| crystal | symmetry | system | functional | density of states within about 0.2 eV of the Fermi level [states/eV per atom] |
|---|---|---|---|---|
| tetragonal LaNi2P2 | I4/mmm | under 6 GPa pressure | DFT (PBEsol) | 0.357 |
| cubic Y3AlN | Pm-3m | lattice parameters set to Sc3AlN values | DFT (r2SCAN) | 0.293 |